Relaxed structures from a DFT study of the ligand transfer F* + B(CH3)3 → CH3* + BF(CH3)2, which hands CH3 to the added Zr atom (originally bonded to 6 F) on β-ZrF4(100) with one added ZrF4 unit

They can include metastable forms and reference structures, such as a clean host or a free molecule. Learned potentials proposed many of the starting structures, and made any amorphous part.

A slab (BC3F132H9Zr33), relaxed in r2SCAN+rVV10 with the first 54 atoms held:
178
Lattice="12.5928 0 0 3.1541 12.1914 0 0 0 32.5" pbc="T T F"
F 8.293 0.229 6.013
F 3.203 1.425 6
F 3.574 6.325 6.014
F 11.076 7.521 6
F 10.513 4.226 6.604
F 6.764 6.041 6.618
F 5.794 10.322 6.604
F 14.638 12.137 6.617
F 1.495 4.386 6.896
F 9.369 10.482 6.896
F 5.878 0.895 7.079
F 13.751 6.991 7.079
F 4.005 3.724 7.285
F 11.879 9.819 7.285
Zr 4.113 1.719 7.613
Zr 2.83 5.574 7.57
Zr 11.987 7.815 7.613
Zr 10.704 11.67 7.57
F 10.845 2.102 8.087
F 6.126 8.197 8.088
F 8.74 5.354 8.188
F 4.021 11.45 8.188
F 11.486 5.972 8.32
F 6.767 12.068 8.32
F 4.787 5.819 8.4
F 12.66 11.915 8.4
Zr 11.532 0.152 8.48
Zr 10.416 4.125 8.471
Zr 6.812 6.248 8.48
Zr 5.697 10.221 8.471
F 7.436 0.999 9.049
F 2.662 2.151 9
F 2.717 7.094 9.049
F 10.536 8.247 9.001
F 0.376 1.393 9.327
F 5.309 2.244 9.284
F 8.855 3.015 9.265
F 12.305 3.808 9.312
F 6.688 4.335 9.289
F 8.249 7.488 9.327
F 13.182 8.34 9.285
F 4.135 9.111 9.265
F 7.586 9.904 9.312
F 14.561 10.431 9.289
F 2.225 4.56 9.396
F 10.1 10.656 9.396
F 10.72 0.757 10.428
Zr 7.088 2.545 10.386
Zr 1.327 2.974 10.4
F 10.132 5.055 10.414
F 6.001 6.853 10.428
Zr 2.369 8.641 10.386
Zr 9.201 9.069 10.4
F 5.413 11.15 10.414
F 14.055 7.053 11.424
F 11.028 9.431 11.402
F 6.19 0.983 11.457
F 1.844 1.197 11.456
F 8.64 1.623 11.485
F 3.099 3.368 11.491
F 8.039 4.025 11.466
F 9.709 7.302 11.457
F 3.923 7.737 11.509
F 3.324 10.139 11.473
F 8.672 10.732 11.541
F 12.289 2.456 11.566
F 5.62 3.5 11.552
F 13.412 4.636 11.558
F 7.547 8.557 11.551
F 13.522 9.576 11.58
F 12.232 0.098 12.345
Zr 9.381 5.383 12.333
F 7.489 6.168 12.299
Zr 4.673 11.488 12.349
Zr 10.608 1.465 12.365
F 10.302 3.481 12.369
Zr 5.891 7.559 12.369
F 5.584 9.598 12.421
F 5.09 5.703 12.823
F 11.389 5.682 12.778
F 6.679 11.815 12.765
F 13.01 11.779 12.78
F 10.599 11.347 12.954
Zr 12.142 9.926 13.119
F 4.631 1.796 13.198
Zr 4.303 3.808 13.175
F 2.686 5.187 13.22
Zr 13.394 5.996 13.171
F 12.437 7.892 13.188
Zr 8.697 12.093 13.173
F 2.218 7.468 13.818
F 10.411 9.036 13.826
F 9.351 6.717 13.949
F 1.498 0.607 13.993
F 9.286 1.793 13.971
F 2.612 2.8 13.964
F 6.27 3.619 14.048
F 13.048 4.028 14.036
F 8.656 4.324 14.01
F 7.142 7.887 14.025
F 4.64 7.954 14.045
F 8.352 10.216 14.037
F 6.912 1.206 14.083
F 11.798 1.835 14.088
F 3.863 10.406 14.063
F 13.958 9.765 14.168
Zr 0.977 2.311 15.126
F 4.186 4.423 15.131
F 12.895 6.266 15.112
Zr 8.888 8.4 15.089
Zr 3.047 8.799 15.107
F 11.829 10.869 15.069
F 4.885 0.229 15.158
Zr 7.854 2.751 15.156
F 10.758 7.65 15.794
F 9.638 3.149 16.116
F 3.522 6.9 16.051
F 7.259 9.187 16.134
F 2.667 1.437 16.211
F 1.919 3.819 16.229
F 14.051 8.202 16.244
F 0.231 0.69 16.255
F 8.276 0.94 16.275
F 6.119 2.301 16.317
F 9.703 9.95 16.261
F 7.502 4.379 16.431
F 15.043 10.433 16.418
F 12.173 3.071 16.485
F 8.351 6.953 16.465
F 4.612 9.153 16.482
Zr 3.354 5.109 17.049
Zr 11.178 11.186 17.01
Zr 4.541 1.192 17.059
F 5.431 5.48 17.125
Zr 12.379 7.24 17.128
F 12.155 9.409 17.062
F 11.474 5.412 17.245
F 6.834 11.481 17.228
F 14.077 5.928 17.376
F 4.053 3.172 17.479
F 9.431 12.178 17.454
F 13.078 11.753 17.659
Zr 6.099 9.689 17.858
Zr 15.16 11.82 17.895
Zr 10.72 3.52 17.97
Zr 7.309 5.805 17.973
F 6.225 7.612 17.99
F 4.496 11.196 18.034
F 9.201 4.975 18.228
F 10.584 7.698 18.227
F 11.711 1.528 18.444
F 8.04 9.537 18.536
F 9.298 2.415 18.61
F 13.026 7.693 18.848
F 10.629 10.297 18.817
F 4.39 1.071 18.934
F 3.525 5.382 18.9
F 6.707 4.754 19.402
F 8.261 7.104 19.398
F 11.64 3.997 19.545
F 14.926 11.003 19.569
F 5.629 9.547 19.675
H 8.371 0.441 19.752
Zr 9.587 8.677 19.771
H 6.637 0.338 20.144
C 7.634 0.54 20.556
H 12.346 10.257 20.71
H 7.609 1.593 20.851
F 10.543 7.637 21.012
F 8.933 9.902 21.066
C 12.03 10.578 21.708
B 11.002 11.762 21.774
H 12.948 10.964 22.178
H 11.756 9.705 22.303
H 6.152 0.402 22.976
C 10.252 12.068 23.115
H 7.738 0.559 23.692
H 10.088 11.192 23.745
